Relaxed structures from a DFT study of IrCl3 adsorbed on Ir(111) precovered with 7.8 CH3 per nm²

They can include metastable forms and reference structures, such as a clean host or a free molecule. Learned potentials proposed many of the starting structures, and made any amorphous part.

A slab (C8Cl3H24Ir97), relaxed in rev-vdW-DF2 with the first 64 atoms held:
132
Lattice="10.9144 0 0 -5.4572 9.4522 0 0 0 30" pbc="T T F"
Ir 1.364 0.788 6
Ir 4.093 0.788 6
Ir 6.822 0.788 6
Ir 9.55 0.788 6
Ir 0 3.151 6
Ir 2.729 3.151 6
Ir 5.457 3.151 6
Ir 8.186 3.151 6
Ir -1.364 5.514 6
Ir 1.364 5.514 6
Ir 4.093 5.514 6
Ir 6.822 5.514 6
Ir -2.729 7.877 6
Ir 0 7.877 6
Ir 2.729 7.877 6
Ir 5.457 7.877 6
Ir 0 0 8.228
Ir 2.729 0 8.228
Ir 5.457 0 8.228
Ir 8.186 0 8.228
Ir -1.364 2.363 8.228
Ir 1.364 2.363 8.228
Ir 4.093 2.363 8.228
Ir 6.822 2.363 8.228
Ir -2.729 4.726 8.228
Ir 0 4.726 8.228
Ir 2.729 4.726 8.228
Ir 5.457 4.726 8.228
Ir -4.093 7.089 8.228
Ir -1.364 7.089 8.228
Ir 1.364 7.089 8.228
Ir 4.093 7.089 8.228
Ir 0 1.575 10.456
Ir 2.729 1.575 10.456
Ir 5.457 1.575 10.456
Ir 8.186 1.575 10.456
Ir -1.364 3.938 10.456
Ir 1.364 3.938 10.456
Ir 4.093 3.938 10.456
Ir 6.822 3.938 10.456
Ir -2.729 6.301 10.456
Ir 0 6.301 10.456
Ir 2.729 6.301 10.456
Ir 5.457 6.301 10.456
Ir -4.093 8.665 10.456
Ir -1.364 8.665 10.456
Ir 1.364 8.665 10.456
Ir 4.093 8.665 10.456
Ir 1.364 0.788 12.684
Ir 4.093 0.788 12.684
Ir 6.822 0.788 12.684
Ir 9.55 0.788 12.684
Ir 0 3.151 12.684
Ir 2.729 3.151 12.684
Ir 5.457 3.151 12.684
Ir 8.186 3.151 12.684
Ir -1.364 5.514 12.684
Ir 1.364 5.514 12.684
Ir 4.093 5.514 12.684
Ir 6.822 5.514 12.684
Ir -2.729 7.877 12.684
Ir 0 7.877 12.684
Ir 2.729 7.877 12.684
Ir 5.457 7.877 12.684
Ir 2.748 0.003 14.9
Ir 5.461 0.007 14.937
Ir 1.359 2.361 14.899
Ir 6.803 2.373 14.907
Ir 9.539 2.374 14.886
Ir -0.015 4.732 14.925
Ir 2.744 4.73 14.883
Ir 5.465 4.728 14.942
Ir 8.18 4.722 14.946
Ir -1.345 7.086 14.939
Ir 1.362 7.107 14.916
Ir 4.109 7.09 14.895
Ir 6.837 7.059 14.932
Ir 2.723 9.446 14.907
Ir 5.466 9.434 14.871
Ir 4.1 2.365 14.951
Ir 0.005 1.551 17.032
Ir 8.152 1.596 17.008
Ir 1.362 3.946 17.016
Ir 2.753 6.343 17.008
Ir 2.707 1.588 17.123
Ir 4.047 3.982 17.146
Ir -2.694 6.257 17.107
Ir -4.034 8.627 17.079
Ir -1.337 8.641 17.124
Ir 4.143 8.708 17.098
Ir 5.459 1.563 17.188
Ir -1.344 3.88 17.191
Ir 6.798 3.919 17.186
Ir 0.073 6.282 17.165
Ir 5.435 6.336 17.188
Ir 1.412 8.676 17.198
C 10.149 0.263 18.888
H -0.137 1.237 18.908
C 3.245 4.34 19.083
H 2.184 4.043 19.219
C 0.484 6.15 19.243
C 5.286 1.407 19.275
C -1.177 3.491 19.267
C 6.768 3.849 19.288
C 5.237 6.614 19.284
C 1.768 8.741 19.28
Ir -2.747 8.816 19.307
H 3.299 5.388 19.386
Cl -2.526 6.555 19.433
H 9.266 0.562 19.459
Cl 2.237 1.605 19.496
H 1.537 6.322 19.472
H 5.35 9.066 19.479
H 7.559 0.286 19.578
H 4.846 0.439 19.556
H 9.155 2.611 19.559
H 7.324 2.98 19.64
H -0.135 3.312 19.567
H 5.742 3.774 19.644
H 0.202 5.177 19.637
H 4.26 7.035 19.553
H 6.009 7.304 19.636
H 2.536 8.022 19.588
H 6.262 1.5 19.745
H 4.626 2.185 19.653
H 7.218 4.746 19.705
H -0.11 6.924 19.735
H 3.832 3.74 19.794
H -1.568 4.355 19.813
H 5.37 5.654 19.784
H 0.832 8.53 19.801
Cl -2.772 8.75 21.607

A slab (C8Cl3H24Ir97), relaxed in rev-vdW-DF2 with the first 64 atoms held:
132
Lattice="10.9144 0 0 -5.4572 9.4522 0 0 0 30" pbc="T T F"
Ir 1.364 0.788 6
Ir 4.093 0.788 6
Ir 6.822 0.788 6
Ir 9.55 0.788 6
Ir 0 3.151 6
Ir 2.729 3.151 6
Ir 5.457 3.151 6
Ir 8.186 3.151 6
Ir -1.364 5.514 6
Ir 1.364 5.514 6
Ir 4.093 5.514 6
Ir 6.822 5.514 6
Ir -2.729 7.877 6
Ir 0 7.877 6
Ir 2.729 7.877 6
Ir 5.457 7.877 6
Ir 0 0 8.228
Ir 2.729 0 8.228
Ir 5.457 0 8.228
Ir 8.186 0 8.228
Ir -1.364 2.363 8.228
Ir 1.364 2.363 8.228
Ir 4.093 2.363 8.228
Ir 6.822 2.363 8.228
Ir -2.729 4.726 8.228
Ir 0 4.726 8.228
Ir 2.729 4.726 8.228
Ir 5.457 4.726 8.228
Ir -4.093 7.089 8.228
Ir -1.364 7.089 8.228
Ir 1.364 7.089 8.228
Ir 4.093 7.089 8.228
Ir 0 1.575 10.456
Ir 2.729 1.575 10.456
Ir 5.457 1.575 10.456
Ir 8.186 1.575 10.456
Ir -1.364 3.938 10.456
Ir 1.364 3.938 10.456
Ir 4.093 3.938 10.456
Ir 6.822 3.938 10.456
Ir -2.729 6.301 10.456
Ir 0 6.301 10.456
Ir 2.729 6.301 10.456
Ir 5.457 6.301 10.456
Ir -4.093 8.665 10.456
Ir -1.364 8.665 10.456
Ir 1.364 8.665 10.456
Ir 4.093 8.665 10.456
Ir 1.364 0.788 12.684
Ir 4.093 0.788 12.684
Ir 6.822 0.788 12.684
Ir 9.55 0.788 12.684
Ir 0 3.151 12.684
Ir 2.729 3.151 12.684
Ir 5.457 3.151 12.684
Ir 8.186 3.151 12.684
Ir -1.364 5.514 12.684
Ir 1.364 5.514 12.684
Ir 4.093 5.514 12.684
Ir 6.822 5.514 12.684
Ir -2.729 7.877 12.684
Ir 0 7.877 12.684
Ir 2.729 7.877 12.684
Ir 5.457 7.877 12.684
Ir 2.742 0.015 14.909
Ir 10.9 0.02 14.916
Ir 6.836 2.344 14.894
Ir 1.36 2.354 14.943
Ir 4.088 2.359 14.95
Ir -2.713 4.719 14.906
Ir -0.013 4.703 14.892
Ir 2.741 4.71 14.899
Ir 5.468 4.713 14.9
Ir -4.08 7.105 14.867
Ir -1.362 7.092 14.91
Ir 1.362 7.107 14.882
Ir 4.094 7.093 14.931
Ir 0 9.444 14.933
Ir 2.725 9.447 14.95
Ir -1.36 2.356 14.961
Ir -0.033 6.297 17.022
Ir -4.098 8.704 17.016
Ir 8.199 1.548 17.108
Ir 5.453 1.569 17.106
Ir 1.358 3.943 17.069
Ir 6.823 3.89 17.064
Ir -2.796 6.31 17.097
Ir 2.726 6.314 17.051
Ir 5.469 6.331 17.052
Ir 0.012 1.588 17.189
Ir 2.732 1.574 17.193
Ir 4.115 3.942 17.159
Ir -1.386 3.988 17.195
Ir -1.397 8.636 17.169
Ir 1.332 8.638 17.185
Ir 4.117 8.632 17.182
C 1.376 5.45 18.727
H 5.811 6.223 18.924
C 6.97 6.269 18.894
H 0.454 5.918 19.129
H 2.223 6.053 19.138
H 1.447 4.456 19.227
C 0.054 1.659 19.291
C 2.903 1.686 19.284
Ir 5.875 2.997 19.283
C -1.43 4.38 19.285
C 4.381 8.345 19.266
C -1.672 8.389 19.253
C 1.218 8.476 19.291
Cl 7.784 1.732 19.408
H 7.2 5.354 19.455
H -1.44 5.453 19.512
H -3.747 7.164 19.492
H 5.442 8.346 19.542
H -2.718 8.56 19.522
H 3.962 1.606 19.576
H 0.651 2.505 19.634
Cl 4.139 4.502 19.581
H -1.393 7.384 19.592
H 3.949 7.394 19.605
H 0.604 7.637 19.614
H 0.5 0.744 19.681
H -0.951 1.767 19.696
H 2.541 2.648 19.653
H 8.583 3.942 19.719
H 2.215 8.365 19.713
H 0.767 9.386 19.689
H 2.344 0.883 19.761
H -0.559 3.926 19.763
H -1.067 9.134 19.772
H 3.897 9.178 19.787
Cl 6.058 3.015 21.58

A slab (C8Cl3H24Ir97), relaxed in rev-vdW-DF2 with the first 64 atoms held:
132
Lattice="10.9144 0 0 -5.4572 9.4522 0 0 0 30" pbc="T T F"
Ir 1.364 0.788 6
Ir 4.093 0.788 6
Ir 6.822 0.788 6
Ir 9.55 0.788 6
Ir 0 3.151 6
Ir 2.729 3.151 6
Ir 5.457 3.151 6
Ir 8.186 3.151 6
Ir -1.364 5.514 6
Ir 1.364 5.514 6
Ir 4.093 5.514 6
Ir 6.822 5.514 6
Ir -2.729 7.877 6
Ir 0 7.877 6
Ir 2.729 7.877 6
Ir 5.457 7.877 6
Ir 0 0 8.228
Ir 2.729 0 8.228
Ir 5.457 0 8.228
Ir 8.186 0 8.228
Ir -1.364 2.363 8.228
Ir 1.364 2.363 8.228
Ir 4.093 2.363 8.228
Ir 6.822 2.363 8.228
Ir -2.729 4.726 8.228
Ir 0 4.726 8.228
Ir 2.729 4.726 8.228
Ir 5.457 4.726 8.228
Ir -4.093 7.089 8.228
Ir -1.364 7.089 8.228
Ir 1.364 7.089 8.228
Ir 4.093 7.089 8.228
Ir 0 1.575 10.456
Ir 2.729 1.575 10.456
Ir 5.457 1.575 10.456
Ir 8.186 1.575 10.456
Ir -1.364 3.938 10.456
Ir 1.364 3.938 10.456
Ir 4.093 3.938 10.456
Ir 6.822 3.938 10.456
Ir -2.729 6.301 10.456
Ir 0 6.301 10.456
Ir 2.729 6.301 10.456
Ir 5.457 6.301 10.456
Ir -4.093 8.665 10.456
Ir -1.364 8.665 10.456
Ir 1.364 8.665 10.456
Ir 4.093 8.665 10.456
Ir 1.364 0.788 12.684
Ir 4.093 0.788 12.684
Ir 6.822 0.788 12.684
Ir 9.55 0.788 12.684
Ir 0 3.151 12.684
Ir 2.729 3.151 12.684
Ir 5.457 3.151 12.684
Ir 8.186 3.151 12.684
Ir -1.364 5.514 12.684
Ir 1.364 5.514 12.684
Ir 4.093 5.514 12.684
Ir 6.822 5.514 12.684
Ir -2.729 7.877 12.684
Ir 0 7.877 12.684
Ir 2.729 7.877 12.684
Ir 5.457 7.877 12.684
Ir 2.713 0.004 14.898
Ir -1.35 2.367 14.945
Ir 1.37 2.36 14.926
Ir 4.088 2.371 14.873
Ir 6.849 2.378 14.9
Ir -2.719 4.721 14.946
Ir 0.009 4.699 14.912
Ir 2.721 4.737 14.92
Ir 5.477 4.744 14.916
Ir -1.374 7.061 14.885
Ir 1.383 7.08 14.908
Ir 4.102 7.082 14.942
Ir 0.016 9.444 14.874
Ir 2.741 9.435 14.939
Ir 5.46 9.443 14.913
Ir 6.818 7.075 14.954
Ir 5.454 1.578 16.986
Ir 4.082 3.954 17.016
Ir 0.013 6.289 17.017
Ir -1.356 8.655 16.986
Ir -0.003 1.567 17.137
Ir 8.156 1.582 17.093
Ir -4.052 8.66 17.1
Ir 4.078 8.677 17.144
Ir 2.803 1.573 17.15
Ir -1.347 3.942 17.19
Ir 1.388 3.908 17.174
Ir 6.773 3.93 17.155
Ir -2.678 6.31 17.164
Ir 2.702 6.328 17.18
Ir 5.443 6.293 17.192
Ir 1.291 8.667 17.162
C 6.156 3.54 19.144
C 3.385 1.399 19.195
C -2.083 6.685 19.166
C 0.697 8.837 19.202
Ir 10.226 0.386 19.341
C 1.59 3.735 19.267
H 5.108 3.824 19.32
C -1.287 3.936 19.294
C 5.384 6.306 19.295
H -1.034 6.415 19.345
C 2.509 6.499 19.276
H 3.769 0.403 19.436
H 5.78 0.385 19.444
Cl 8.21 1.411 19.443
H 6.23 2.486 19.429
Cl -4.131 8.836 19.441
H 4.141 2.135 19.487
H -2.172 7.736 19.454
H -0.068 8.107 19.487
H 1.104 2.818 19.615
H -0.826 3.011 19.639
H 2.644 3.718 19.559
H 1.454 6.515 19.567
H 4.926 7.233 19.641
H 2.991 7.419 19.619
H -2.3 4.003 19.694
H 1.108 4.595 19.729
H -0.695 4.766 19.67
H 4.791 5.478 19.674
H 2.991 5.642 19.744
H 6.397 6.236 19.693
H 2.484 1.565 19.788
H 6.782 4.141 19.817
H -2.707 6.074 19.832
H 1.596 8.659 19.796
Cl 10.2 0.394 21.639

A slab (C8Cl3H24Ir97), relaxed in rev-vdW-DF2 with the first 64 atoms held:
132
Lattice="10.9144 0 0 -5.4572 9.4522 0 0 0 30" pbc="T T F"
Ir 1.364 0.788 6
Ir 4.093 0.788 6
Ir 6.822 0.788 6
Ir 9.55 0.788 6
Ir 0 3.151 6
Ir 2.729 3.151 6
Ir 5.457 3.151 6
Ir 8.186 3.151 6
Ir -1.364 5.514 6
Ir 1.364 5.514 6
Ir 4.093 5.514 6
Ir 6.822 5.514 6
Ir -2.729 7.877 6
Ir 0 7.877 6
Ir 2.729 7.877 6
Ir 5.457 7.877 6
Ir 0 0 8.228
Ir 2.729 0 8.228
Ir 5.457 0 8.228
Ir 8.186 0 8.228
Ir -1.364 2.363 8.228
Ir 1.364 2.363 8.228
Ir 4.093 2.363 8.228
Ir 6.822 2.363 8.228
Ir -2.729 4.726 8.228
Ir 0 4.726 8.228
Ir 2.729 4.726 8.228
Ir 5.457 4.726 8.228
Ir -4.093 7.089 8.228
Ir -1.364 7.089 8.228
Ir 1.364 7.089 8.228
Ir 4.093 7.089 8.228
Ir 0 1.575 10.456
Ir 2.729 1.575 10.456
Ir 5.457 1.575 10.456
Ir 8.186 1.575 10.456
Ir -1.364 3.938 10.456
Ir 1.364 3.938 10.456
Ir 4.093 3.938 10.456
Ir 6.822 3.938 10.456
Ir -2.729 6.301 10.456
Ir 0 6.301 10.456
Ir 2.729 6.301 10.456
Ir 5.457 6.301 10.456
Ir -4.093 8.665 10.456
Ir -1.364 8.665 10.456
Ir 1.364 8.665 10.456
Ir 4.093 8.665 10.456
Ir 1.364 0.788 12.684
Ir 4.093 0.788 12.684
Ir 6.822 0.788 12.684
Ir 9.55 0.788 12.684
Ir 0 3.151 12.684
Ir 2.729 3.151 12.684
Ir 5.457 3.151 12.684
Ir 8.186 3.151 12.684
Ir -1.364 5.514 12.684
Ir 1.364 5.514 12.684
Ir 4.093 5.514 12.684
Ir 6.822 5.514 12.684
Ir -2.729 7.877 12.684
Ir 0 7.877 12.684
Ir 2.729 7.877 12.684
Ir 5.457 7.877 12.684
Ir 2.743 0.002 14.897
Ir 5.466 0.008 14.942
Ir 1.385 2.379 14.895
Ir 6.803 2.362 14.918
Ir 9.539 2.357 14.88
Ir -0.02 4.731 14.895
Ir 2.761 4.73 14.893
Ir 8.18 4.712 14.944
Ir -1.356 7.091 14.916
Ir 1.372 7.101 14.904
Ir 4.117 7.091 14.9
Ir 6.837 7.058 14.933
Ir 2.726 9.438 14.917
Ir 5.46 9.436 14.882
Ir 4.104 2.365 14.967
Ir 5.47 4.722 14.957
Ir 0.011 1.558 16.993
Ir 8.168 1.555 17.024
Ir 1.355 3.94 17.028
Ir 2.782 6.346 17.004
Ir 2.705 1.583 17.114
Ir -2.681 6.252 17.104
Ir 0.057 6.271 17.091
Ir -4.072 8.633 17.093
Ir -1.339 8.625 17.109
Ir 5.446 1.559 17.202
Ir -1.346 3.837 17.174
Ir 6.833 3.899 17.183
Ir 4.07 3.977 17.182
Ir 5.464 6.332 17.193
Ir 1.379 8.645 17.208
Ir 4.125 8.701 17.165
C 0.792 5.518 18.914
H 1.164 4.446 18.981
C -1.084 3.33 19.231
C 3.665 4.29 19.236
C 4.217 9.305 19.2
C 5.21 1.426 19.289
C 6.984 3.721 19.269
H 1.605 6.109 19.335
C 5.475 6.573 19.291
C 1.382 8.441 19.312
Ir -2.759 8.813 19.284
H 8.936 0.634 19.424
Cl 1.981 1.544 19.433
H 3.223 5.269 19.427
Cl -2.332 6.561 19.444
H 10.668 0.217 19.486
H 9.246 2.455 19.517
H 7.489 2.796 19.544
H -0.048 3.11 19.502
H 4.769 0.456 19.564
H 2.986 3.532 19.628
H -0.069 5.536 19.592
H 5.992 7.497 19.569
H 2.157 7.736 19.629
H 4.546 2.208 19.654
H 5.992 3.683 19.704
H 7.538 4.559 19.689
H 5.999 5.733 19.747
H 4.452 6.619 19.669
H 0.404 8.09 19.663
H 6.183 1.511 19.774
H -1.436 4.182 19.825
H 4.592 4.263 19.809
H 3.971 8.43 19.808
H 1.613 9.402 19.772
Cl -2.8 8.768 21.585

A slab (C8Cl3H24Ir97), relaxed in rev-vdW-DF2 with the first 64 atoms held:
132
Lattice="10.9144 0 0 -5.4572 9.4522 0 0 0 30" pbc="T T F"
Ir 1.364 0.788 6
Ir 4.093 0.788 6
Ir 6.822 0.788 6
Ir 9.55 0.788 6
Ir 0 3.151 6
Ir 2.729 3.151 6
Ir 5.457 3.151 6
Ir 8.186 3.151 6
Ir -1.364 5.514 6
Ir 1.364 5.514 6
Ir 4.093 5.514 6
Ir 6.822 5.514 6
Ir -2.729 7.877 6
Ir 0 7.877 6
Ir 2.729 7.877 6
Ir 5.457 7.877 6
Ir 0 0 8.228
Ir 2.729 0 8.228
Ir 5.457 0 8.228
Ir 8.186 0 8.228
Ir -1.364 2.363 8.228
Ir 1.364 2.363 8.228
Ir 4.093 2.363 8.228
Ir 6.822 2.363 8.228
Ir -2.729 4.726 8.228
Ir 0 4.726 8.228
Ir 2.729 4.726 8.228
Ir 5.457 4.726 8.228
Ir -4.093 7.089 8.228
Ir -1.364 7.089 8.228
Ir 1.364 7.089 8.228
Ir 4.093 7.089 8.228
Ir 0 1.575 10.456
Ir 2.729 1.575 10.456
Ir 5.457 1.575 10.456
Ir 8.186 1.575 10.456
Ir -1.364 3.938 10.456
Ir 1.364 3.938 10.456
Ir 4.093 3.938 10.456
Ir 6.822 3.938 10.456
Ir -2.729 6.301 10.456
Ir 0 6.301 10.456
Ir 2.729 6.301 10.456
Ir 5.457 6.301 10.456
Ir -4.093 8.665 10.456
Ir -1.364 8.665 10.456
Ir 1.364 8.665 10.456
Ir 4.093 8.665 10.456
Ir 1.364 0.788 12.684
Ir 4.093 0.788 12.684
Ir 6.822 0.788 12.684
Ir 9.55 0.788 12.684
Ir 0 3.151 12.684
Ir 2.729 3.151 12.684
Ir 5.457 3.151 12.684
Ir 8.186 3.151 12.684
Ir -1.364 5.514 12.684
Ir 1.364 5.514 12.684
Ir 4.093 5.514 12.684
Ir 6.822 5.514 12.684
Ir -2.729 7.877 12.684
Ir 0 7.877 12.684
Ir 2.729 7.877 12.684
Ir 5.457 7.877 12.684
Ir -0.008 0.023 14.927
Ir 2.742 0.021 14.912
Ir 6.847 2.345 14.907
Ir 1.364 2.356 14.944
Ir 4.096 2.357 14.943
Ir -2.706 4.723 14.916
Ir -0.007 4.706 14.902
Ir 2.731 4.703 14.896
Ir 5.482 4.712 14.89
Ir -4.083 7.101 14.883
Ir -1.379 7.099 14.9
Ir 1.352 7.106 14.876
Ir 4.077 7.1 14.909
Ir 2.728 9.45 14.947
Ir 0.004 9.45 14.934
Ir -1.352 2.36 14.967
Ir -0.063 6.321 16.995
Ir 2.728 6.308 17.031
Ir 5.462 6.314 17.006
Ir -4.082 8.683 17.024
Ir 8.219 1.534 17.114
Ir 5.473 1.588 17.122
Ir 6.831 3.916 17.088
Ir 1.35 3.993 17.109
Ir 4.113 3.961 17.084
Ir 0.039 1.585 17.185
Ir 2.756 1.599 17.192
Ir -1.367 3.985 17.199
Ir -2.794 6.311 17.164
Ir 1.349 8.617 17.175
Ir 4.136 8.616 17.177
Ir -1.387 8.659 17.167
C 1.569 5.101 18.901
H 2.347 5.932 18.986
C -3.458 6.268 19.193
C 4.438 8.261 19.247
C 0.166 1.531 19.284
C 2.991 1.801 19.272
Ir 6.088 2.938 19.318
C -1.339 4.252 19.296
H 0.651 5.561 19.279
C 1.287 8.309 19.268
C -1.568 8.538 19.263
Cl 7.905 1.592 19.441
Cl 4.453 4.567 19.425
H 6.697 7.023 19.422
H 4.059 1.771 19.538
H 7.052 5.288 19.465
H 0.679 7.443 19.531
H 5.496 8.314 19.523
H 0.676 0.626 19.615
H 0.728 2.393 19.643
H 2.606 2.758 19.627
H 1.927 4.367 19.638
H -1.14 5.295 19.558
H 4.068 7.276 19.558
H -1.157 7.591 19.62
H -2.62 8.594 19.559
H -0.831 1.556 19.72
H -0.564 3.627 19.736
H 8.604 3.98 19.714
H 2.287 8.159 19.666
H 0.846 9.193 19.731
H -1.017 9.361 19.718
H 2.479 0.99 19.787
H -2.585 6.465 19.816
H 3.914 9.047 19.801
Cl 6.157 3.038 21.617

A slab (C8Cl3H24Ir97, net moment 1.7 μB), relaxed in rev-vdW-DF2 with the first 64 atoms held:
132
Lattice="10.9144 0 0 -5.4572 9.4522 0 0 0 30" pbc="T T F"
Ir 1.364 0.788 6
Ir 4.093 0.788 6
Ir 6.822 0.788 6
Ir 9.55 0.788 6
Ir 0 3.151 6
Ir 2.729 3.151 6
Ir 5.457 3.151 6
Ir 8.186 3.151 6
Ir -1.364 5.514 6
Ir 1.364 5.514 6
Ir 4.093 5.514 6
Ir 6.822 5.514 6
Ir -2.729 7.877 6
Ir 0 7.877 6
Ir 2.729 7.877 6
Ir 5.457 7.877 6
Ir 0 0 8.228
Ir 2.729 0 8.228
Ir 5.457 0 8.228
Ir 8.186 0 8.228
Ir -1.364 2.363 8.228
Ir 1.364 2.363 8.228
Ir 4.093 2.363 8.228
Ir 6.822 2.363 8.228
Ir -2.729 4.726 8.228
Ir 0 4.726 8.228
Ir 2.729 4.726 8.228
Ir 5.457 4.726 8.228
Ir -4.093 7.089 8.228
Ir -1.364 7.089 8.228
Ir 1.364 7.089 8.228
Ir 4.093 7.089 8.228
Ir 0 1.575 10.456
Ir 2.729 1.575 10.456
Ir 5.457 1.575 10.456
Ir 8.186 1.575 10.456
Ir -1.364 3.938 10.456
Ir 1.364 3.938 10.456
Ir 4.093 3.938 10.456
Ir 6.822 3.938 10.456
Ir -2.729 6.301 10.456
Ir 0 6.301 10.456
Ir 2.729 6.301 10.456
Ir 5.457 6.301 10.456
Ir -4.093 8.665 10.456
Ir -1.364 8.665 10.456
Ir 1.364 8.665 10.456
Ir 4.093 8.665 10.456
Ir 1.364 0.788 12.684
Ir 4.093 0.788 12.684
Ir 6.822 0.788 12.684
Ir 9.55 0.788 12.684
Ir 0 3.151 12.684
Ir 2.729 3.151 12.684
Ir 5.457 3.151 12.684
Ir 8.186 3.151 12.684
Ir -1.364 5.514 12.684
Ir 1.364 5.514 12.684
Ir 4.093 5.514 12.684
Ir 6.822 5.514 12.684
Ir -2.729 7.877 12.684
Ir 0 7.877 12.684
Ir 2.729 7.877 12.684
Ir 5.457 7.877 12.684
Ir 0.018 0.002 14.92
Ir 5.475 0.001 14.919
Ir -1.348 2.352 14.902
Ir 1.359 2.363 14.922
Ir 4.107 2.352 14.902
Ir 6.816 2.361 14.917
Ir 0.018 4.729 14.92
Ir 2.726 4.713 14.903
Ir 5.472 4.73 14.915
Ir 8.185 4.714 14.901
Ir -1.349 7.079 14.902
Ir 1.359 7.089 14.921
Ir 4.108 7.079 14.902
Ir 6.817 7.09 14.92
Ir -2.731 9.44 14.904
Ir 2.726 9.439 14.903
Ir 2.734 1.56 17.041
Ir 8.19 1.559 17.038
Ir -1.346 3.93 17.038
Ir 4.11 3.93 17.039
Ir -2.723 6.288 17.039
Ir 2.734 6.287 17.04
Ir -1.348 8.656 17.04
Ir 4.109 8.655 17.041
Ir -0.022 1.571 17.193
Ir 5.437 1.571 17.191
Ir 1.409 3.927 17.191
Ir 6.864 3.927 17.161
Ir -0.021 6.297 17.194
Ir 5.437 6.296 17.189
Ir -4.051 8.653 17.191
Ir 1.407 8.654 17.191
C 7.24 3.919 19.248
C -0.354 1.564 19.29
C 5.114 1.575 19.288
C 1.765 3.921 19.285
C -0.353 6.283 19.291
C 5.117 6.269 19.287
C -3.704 8.643 19.285
C 1.754 8.653 19.285
H 2.314 0.085 19.597
H 7.765 0.098 19.597
H 4.541 0.689 19.598
H 9.991 0.675 19.597
H -0.91 2.459 19.607
H 4.567 2.475 19.605
H 2.332 3.031 19.591
H 7.802 3.025 19.551
H 2.325 4.815 19.594
H 7.798 4.814 19.555
H -0.915 5.389 19.596
H 4.564 5.369 19.593
H -0.915 7.173 19.608
H 4.55 7.155 19.609
H -3.141 7.751 19.595
H 2.324 7.764 19.593
H 6.261 3.916 19.739
H 0.624 1.554 19.784
H 6.092 1.562 19.783
H 0.789 3.917 19.784
H 0.626 6.28 19.785
H 6.095 6.269 19.781
H -4.681 8.639 19.782
H 0.777 8.646 19.783
Cl 5.092 3.929 22.444
Cl 7.799 1.785 22.485
Cl -3.114 6.073 22.489
Ir 7.284 3.929 22.56

A slab (C8Cl3H24Ir97), relaxed in rev-vdW-DF2 with the first 64 atoms held:
132
Lattice="10.9144 0 0 -5.4572 9.4522 0 0 0 30" pbc="T T F"
Ir 1.364 0.788 6
Ir 4.093 0.788 6
Ir 6.822 0.788 6
Ir 9.55 0.788 6
Ir 0 3.151 6
Ir 2.729 3.151 6
Ir 5.457 3.151 6
Ir 8.186 3.151 6
Ir -1.364 5.514 6
Ir 1.364 5.514 6
Ir 4.093 5.514 6
Ir 6.822 5.514 6
Ir -2.729 7.877 6
Ir 0 7.877 6
Ir 2.729 7.877 6
Ir 5.457 7.877 6
Ir 0 0 8.228
Ir 2.729 0 8.228
Ir 5.457 0 8.228
Ir 8.186 0 8.228
Ir -1.364 2.363 8.228
Ir 1.364 2.363 8.228
Ir 4.093 2.363 8.228
Ir 6.822 2.363 8.228
Ir -2.729 4.726 8.228
Ir 0 4.726 8.228
Ir 2.729 4.726 8.228
Ir 5.457 4.726 8.228
Ir -4.093 7.089 8.228
Ir -1.364 7.089 8.228
Ir 1.364 7.089 8.228
Ir 4.093 7.089 8.228
Ir 0 1.575 10.456
Ir 2.729 1.575 10.456
Ir 5.457 1.575 10.456
Ir 8.186 1.575 10.456
Ir -1.364 3.938 10.456
Ir 1.364 3.938 10.456
Ir 4.093 3.938 10.456
Ir 6.822 3.938 10.456
Ir -2.729 6.301 10.456
Ir 0 6.301 10.456
Ir 2.729 6.301 10.456
Ir 5.457 6.301 10.456
Ir -4.093 8.665 10.456
Ir -1.364 8.665 10.456
Ir 1.364 8.665 10.456
Ir 4.093 8.665 10.456
Ir 1.364 0.788 12.684
Ir 4.093 0.788 12.684
Ir 6.822 0.788 12.684
Ir 9.55 0.788 12.684
Ir 0 3.151 12.684
Ir 2.729 3.151 12.684
Ir 5.457 3.151 12.684
Ir 8.186 3.151 12.684
Ir -1.364 5.514 12.684
Ir 1.364 5.514 12.684
Ir 4.093 5.514 12.684
Ir 6.822 5.514 12.684
Ir -2.729 7.877 12.684
Ir 0 7.877 12.684
Ir 2.729 7.877 12.684
Ir 5.457 7.877 12.684
Ir 5.476 0.005 14.913
Ir -1.372 2.381 14.907
Ir 1.348 2.358 14.902
Ir 4.113 2.359 14.893
Ir 6.826 2.357 14.944
Ir -0.001 4.723 14.921
Ir 2.73 4.726 14.886
Ir 5.481 4.735 14.924
Ir 8.184 4.719 14.936
Ir -1.351 7.077 14.878
Ir 1.356 7.095 14.909
Ir 4.108 7.087 14.907
Ir -5.444 9.436 14.896
Ir -2.73 9.436 14.889
Ir 2.724 9.444 14.91
Ir 6.825 7.079 14.955
Ir 2.729 1.578 17.021
Ir 4.097 3.942 17.037
Ir 2.72 6.301 17.03
Ir -1.361 8.678 17.017
Ir 0.037 1.582 17.074
Ir 8.157 1.579 17.089
Ir 1.427 3.924 17.131
Ir -2.738 6.296 17.118
Ir 4.097 8.673 17.079
Ir 5.413 1.562 17.185
Ir -1.345 3.93 17.158
Ir 6.807 3.921 17.172
Ir -0.003 6.284 17.166
Ir 5.415 6.315 17.186
Ir 1.364 8.64 17.207
Ir -4.048 8.68 17.193
C 9.575 0.735 18.67
C -1.23 6.498 18.793
H -2.438 6.229 18.875
H -0.447 1.352 19.042
H 8.71 1.391 19.036
C 1.569 3.973 19.196
C 4.953 1.411 19.259
C 6.803 3.844 19.272
C 5.062 6.364 19.284
H -1.241 7.479 19.297
C 1.5 8.449 19.313
C -3.86 8.915 19.295
H 4.099 9.325 19.366
H 4.434 0.474 19.505
H 0.463 3.695 19.467
H 1.983 0.46 19.556
H 4.317 2.248 19.583
H 7.358 2.971 19.629
H 5.773 3.803 19.638
H 2.017 4.874 19.619
H 4.522 5.462 19.601
H 4.469 7.236 19.587
H 2.123 7.591 19.607
H 2.013 3.1 19.708
H 7.289 4.736 19.675
H -3.19 8.159 19.725
H 0.5 8.318 19.747
H 5.901 1.45 19.807
H 6.037 6.399 19.785
H -4.844 8.79 19.763
H 1.929 9.359 19.752
Ir -0.578 4.993 20.083
H 0.347 6.26 20.075
Cl -1.343 2.838 20.921
Cl -2.291 6.006 21.314
Cl 0.676 5.064 22.096
